Simulation summary

Compound & Case & Theory & Remark & p contribution to the site's PAW-sphere spin magnetisation [electrons] \\
\hline
theta-aluminum oxide & substitutional F on the O site, charge 0, spin 1/2, on the O site with 3 Al at a mean 1.79 Å, about Cs symmetry, nucleus: O with 4 Al at 1.80 to 1.99 Å, 1.8 Å from the atom with the most spin, mean of 2 alike & HSE06 & this charge is never the stable one & 0.026 \\
rutile germania & Ge-site vacancy, charge -3, spin 1/2, about C1 symmetry, nucleus: O with 3 Ge at 1.87 to 1.91 Å, 2.67 Å from the atom with the most spin & HSE06 & - & 0.014 \\